First-principles data

Formula	Space group	Method	Result	experiment
CoN	F-43m	r2SCAN meta-GGA	calculated density 6.30 g/cm³; decomposition energy ΔE_d (compound minus competing phases) 119 meV per atom; energy of cohesion 4.65 eV/atom; density of states at the Fermi energy 0.47 per eV per atom	-
MnBeSi	P21/m	r2SCAN meta-GGA	calculated density 4.77 g/cm³; decomposition energy ΔE_d (compound minus competing phases) 231 meV per atom; energy of cohesion 3.94 eV/atom	-
NaLi2NbO4	I-42m, no. 121	r2SCAN meta-GGA	calculated density 3.40 g/cm³; decomposition energy ΔE_d (compound minus competing phases) 46 meV per atom; energy of cohesion 5.27 eV/atom	-
(C3H3N3)2(I2)	P-1, no. 2	r2SCAN+D4	calculated density 2.32 g/cm³; decomposition energy ΔE_d (compound minus competing phases) 312 meV per atom	-
tantalum dioxyfluoride (TaO2F)	P4/mmm, no. 123	r2SCAN meta-GGA	calculated density 6.37 g/cm³; energy of cohesion 6.75 eV/atom	-
MgAu2Ga	P63/mmc	r2SCAN meta-GGA	calculated density 11.20 g/cm³; decomposition energy ΔE_d (compound minus competing phases) -23 meV per atom; energy of cohesion 3.29 eV/atom; density of states at the Fermi energy 0.21 per eV per atom	-
ScTiFe3Al	P63mc, no. 186	r2SCAN meta-GGA	calculated density 5.53 g/cm³; decomposition energy ΔE_d (compound minus competing phases) 39 meV per atom; energy of cohesion 4.64 eV/atom; density of states at the Fermi energy 0.85 per eV per atom	-
vanadium(III) bromide (VBr3)	C2/m, no. 12	r2SCAN+U	calculated density 4.08 g/cm³; decomposition energy ΔE_d (compound minus competing phases) -55 meV per atom	VBr3 (R-3): density = 4.41 g/cm³ (X-ray density)
BiXeF7	P21/m, no. 11	r2SCAN meta-GGA	calculated density 4.09 g/cm³; decomposition energy ΔE_d (compound minus competing phases) 46 meV per atom; energy of cohesion 2.43 eV/atom	-
KBaBi2O6	Fm-3m, no. 225	GGA-PBE	calculated density 7.09 g/cm³; decomposition energy ΔE_d (compound minus competing phases) 18 meV per atom; energy of cohesion 4.13 eV/atom; density of states at the Fermi energy 0.08 per eV per atom	-
Suzuki phase Na6MnCl8	-	r2SCAN+U	calculated density 2.27 g/cm³; decomposition energy ΔE_d (compound minus competing phases) -3 meV per atom	-
Tl3CuBrCl4	C2/c, no. 15	r2SCAN+rVV10	calculated density 6.10 g/cm³; energy of cohesion 2.98 eV/atom	-
Sc2Ni3Si4	Cmce, no. 64	GGA-PBE	calculated density 5.09 g/cm³; decomposition energy ΔE_d (compound minus competing phases) 7 meV per atom; energy of cohesion 5.29 eV/atom; density of states at the Fermi energy 0.52 per eV per atom	-
potassium arsenide (K3As)	P63/mmc, no. 194	r2SCAN+rVV10	calculated density 2.19 g/cm³; decomposition energy ΔE_d (compound minus competing phases) -95 meV per atom; energy of cohesion 1.93 eV/atom	density = 2.14 g/cm³
TaBS	P63/mmc, no. 194	r2SCAN+rVV10	calculated density 8.89 g/cm³; decomposition energy ΔE_d (compound minus competing phases) -52 meV per atom; energy of cohesion 6.96 eV/atom; density of states at the Fermi energy 0.05 per eV per atom	-
Ta5Ni2C3	I4/mmm	r2SCAN meta-GGA	calculated density 14.10 g/cm³; decomposition energy ΔE_d (compound minus competing phases) 115 meV per atom; energy of cohesion 7.69 eV/atom; density of states at the Fermi energy 0.45 per eV per atom	-
LiSrSb	Pnma, no. 62	GGA-PBE	calculated density 4.33 g/cm³; decomposition energy ΔE_d (compound minus competing phases) -80 meV per atom; energy of cohesion 2.94 eV/atom	-
NaHf2N3	Cmc21, no. 36	r2SCAN meta-GGA	calculated density 7.41 g/cm³; energy of cohesion 6.20 eV/atom	-
Hg3AsS4Br	P63mc, no. 186	r2SCAN+D4	calculated density 6.45 g/cm³; decomposition energy ΔE_d (compound minus competing phases) 7 meV per atom	-
Mn3Cl5	P-3m1, no. 164	r2SCAN+U+rVV10	calculated density 3.14 g/cm³; decomposition energy ΔE_d (compound minus competing phases) 55 meV per atom	-
GdCu3O6	C2/m	r2SCAN meta-GGA	calculated density 5.62 g/cm³; decomposition energy ΔE_d (compound minus competing phases) 137 meV per atom; energy of cohesion 4.60 eV/atom	-
MoCoSi	Cmcm, no. 63	GGA-PBE	calculated density 8.27 g/cm³; decomposition energy ΔE_d (compound minus competing phases) -52 meV per atom; energy of cohesion 5.78 eV/atom; density of states at the Fermi energy 0.68 per eV per atom	-
HfV2	I41/amd, no. 141	r2SCAN meta-GGA	calculated density 9.26 g/cm³; decomposition energy ΔE_d (compound minus competing phases) 29 meV per atom; energy of cohesion 5.21 eV/atom; density of states at the Fermi energy 1.24 per eV per atom	HfV2 (Laves C15, Fd-3m): density = 9.3 g/cm³
calcium diantimonide (CaSb2)	P21/m, no. 11	r2SCAN+rVV10	calculated density 5.47 g/cm³; decomposition energy ΔE_d (compound minus competing phases) -4 meV per atom; energy of cohesion 3.33 eV/atom; density of states at the Fermi energy 0.20 per eV per atom	-
K3Mg2SbO6	C2/m, no. 12	r2SCAN meta-GGA	calculated density 4.08 g/cm³; decomposition energy ΔE_d (compound minus competing phases) 17 meV per atom; energy of cohesion 4.26 eV/atom	-
LiCuNbO4	C2/c, no. 15	r2SCAN+D4	calculated density 4.82 g/cm³; decomposition energy ΔE_d (compound minus competing phases) 86 meV per atom	-
(NHCl2)(Cl2)	C2/m, no. 12	r2SCAN+D3	calculated density 1.91 g/cm³	-
Sr2GeO3Se	Cmc21	r2SCAN+rVV10	calculated density 4.69 g/cm³; energy of cohesion 5.11 eV/atom	-
MnNi4In	P4/mmm	r2SCAN meta-GGA	calculated density 9.04 g/cm³; decomposition energy ΔE_d (compound minus competing phases) 114 meV per atom; energy of cohesion 4.14 eV/atom; density of states at the Fermi energy 0.90 per eV per atom	-
BaMn2ThO6	P4/mmm, no. 123	r2SCAN meta-GGA	calculated density 7.84 g/cm³; decomposition energy ΔE_d (compound minus competing phases) 53 meV per atom; energy of cohesion 6.05 eV/atom; density of states at the Fermi energy 0.12 per eV per atom	-
CrWO3F3	R3, no. 146	r2SCAN+U	calculated density 5.46 g/cm³; decomposition energy ΔE_d (compound minus competing phases) 6 meV per atom	-
Co4Pt	Pnma	GGA-PBE	calculated density 11.92 g/cm³; decomposition energy ΔE_d (compound minus competing phases) 39 meV per atom; energy of cohesion 5.16 eV/atom; density of states at the Fermi energy 1.14 per eV per atom	-